Compound & Space group & System & Theory & Remark & Isotope shift of the harmonic wavenumber (¹⁵N in place of ¹⁴N at the defect's N) [cm-1] \\
\hline
cubic indium monophosphide & F-43m & pair made of a N atom occupying a P lattice site and a Be atom occupying an In lattice site, charge +2, Cs symmetry, local vibrational mode: the 7th highest of 9 found about its light atoms, in a phonon gap & DFT (r2SCAN) & its lab check passed, but had no case like this & -1.1 \\